{"formula": "ZrAuGa", "case": "(11-20) surface slab, approx. thickness 9 Å, Ag instead of the outermost Au", "xc": "DFT-r2SCAN", "electronic DOS in a window of about ±0.2 eV centered on the Fermi energy [states/eV per atom]": 0.865}
{"formula": "Ru5Ir", "sg": "P-62m", "case": "(10-10) surface, 4.0 Å film", "xc": "r2SCAN+SOC", "remark": "doubtful", "electronic DOS in a window of about ±0.2 eV centered on the Fermi energy [states/eV per atom]": 1.450}